Computed values

Formula; Case; Functional; Remark; Segregation energy from layer 6 to the adatom position, negative if favored [eV]; E_seg(6→2), negative = favourable [eV]; Energy of the atom in the fourth layer relative to the sixth layer [eV]
GaN(0001)-(2×2):H with N adatoms; neutral P atom on N's site, 1.05 nm² surface cell; RPBE//r2SCAN+rVV10; r2SCAN+rVV10 missed its lab check; -2.28; -2.71; -0.22